According to RPBE ΔSCF on r2SCAN+rVV10 geometries, a C atom (bonded to 3 C and Ru) of intact adsorbed (2,4-dimethylpentadienyl)(ethylcyclopentadienyl)ruthenium on bare W(110) slab (coverage 0.88 per nm²) (remark: its lab check passed, but had no case like this; partly dissociated, with a bond stretched by over 18%; a charge-transfer final state, so the main line may lie higher) has a C 1s core-level binding energy relative to EF (calibrated against one experimental peak) of 284.79 eV. At the r2SCAN ΔSCF on r2SCAN+rVV10 geometries level, a C atom (bonded to H and 2 C) of intact adsorbed hexafluoroacetylacetone (enol) on bare (001) surface of monoclinic HfO2 (coverage 0.95 per nm²) (remark: its lab check passed, but had no case like this; the surface is metastable, as it has a lower form; at best metastable, as a reacted form is lower; a bond of the surface opens) shows an EB(C 1s) (adsorbate-free surface E_vac = 0, calibrated to one experimental line) of 290.40 eV. At the HSE06 ΔSCF on r2SCAN+rVV10 geometries level, a C atom (bonded to 2 H, N and C; C-N 1.46 Å, C-C 1.53 Å; one of 3 alike) of intact adsorbed Hf(NEtMe)4 on pristine (0001) facet of β-phase Si3N4 (coverage 0.67 per nm²) (remark: its lab check passed, but had no case like this; the surface is metastable, as it has a lower form; partly dissociated, with a bond stretched by over 18%) shows an EB(C 1s) (adsorbate-free surface E_vac = 0, calibrated to one experimental line) of 291.27 eV. According to PBEsol ΔSCF on r2SCAN+rVV10 geometries, a C atom (in C10H31N5Ta; bonded to 3 H and N; one of 10 alike) of reacted Ta(NMe2)5 (turned into C10H31N5Ta (with H from the slab, on O)) on monoclinic ZrO2(-111) hydroxylated to 4.5 bridged OH groups/nm² (coverage 0.75 per nm²) (remark: its lab check passed, but had no case like this; other products may be lower) has an EB(C 1s) (adsorbate-free surface E_vac = 0, calibrated to one experimental line) of 290.35 eV. At the PBEsol ΔSCF on r2SCAN+rVV10 geometries level, a C atom (bonded to H, 2 C and Ga; one of 3 alike) of intact adsorbed Ga(iPr)3 on silanol-terminated SiO2 (α-cristobalite, (101) face) with 4.9 single ≡Si–OH sites per nm² (coverage 0.61 per nm²) (remark: its lab check passed, but had no case like this) shows an EB(C 1s) (adsorbate-free surface E_vac = 0, calibrated to one experimental line) of 288.92 eV. At the RPBE ΔSCF on r2SCAN+rVV10 geometries level, a C atom (bonded to H, O and 2 C; one of 4 alike) of intact adsorbed Ti(OiPr)4 on bare Mo(110) slab (coverage 0.65 per nm²) (remark: its lab check passed, but had no case like this) shows a C 1s core-level binding energy relative to EF (calibrated against one experimental peak) of 286.64 eV. According to PBEsol ΔSCF on r2SCAN+rVV10 geometries, a C atom (in C2H7GaNO; bonded to 3 H and N; one of 2 alike) of the adsorbed product of the step O-Ga(NMe2)2* + H2O → O-Ga(NMe2)(OH)* + HNMe2 (earlier: Ga(NMe2)3 monomer binds at O-H and loses NMe2 as HNMe2) on hydroxylated wurtzite ZnO(0001) (5.6 bridging OH/nm²) (coverage 0.92 per nm²) (remark: its lab check passed, but had no case like this; the slab has an unscreened polarization field; the slab's own field lowers the top's lines by roughly 0.2 eV against the substrate's; the product may have lower forms) has an EB(C 1s) (adsorbate-free surface E_vac = 0, calibrated to one experimental line) of 288.77 eV. According to r2SCAN ΔSCF on r2SCAN+rVV10 geometries, a C atom (in C4H10O2Sb; bonded to 3 H and C; one of 2 alike) of the adsorbed product of the step O-H* + Sb(OEt)3 → O-Sb(OEt)2* + EtOH on hydroxylated α-Al2O3(0001) (15.3 bridging OH/nm²) (coverage 0.73 per nm²) (remark: its lab check passed, but had no case like this; the product may have lower forms; less sure, as electrons probably drifted into a level that the hole pulls down) has an EB(C 1s) (adsorbate-free surface E_vac = 0, calibrated to one experimental line) of 289.26 eV.